{"compound": "monoclinic BaAsS₃", "space_group": "P2₁/c", "method": "r2SCAN+rVV10", "mean electron mass [m_e]": 2.70}
{"compound": "monoclinic Li₃Tb₂DyS₆", "space_group": "C2/m", "method": "DFT (r2SCAN)", "mean electron mass [m_e]": 0.47}
{"compound": "monoclinic Na₂UO₃", "space_group": "C2/m", "method": "r2SCAN+U", "mean electron mass [m_e]": 6.00}
{"compound": "cubic CdZn₃Te₄", "space_group": "P-43m", "method": "r2SCAN+rVV10", "mean electron mass [m_e]": 0.12}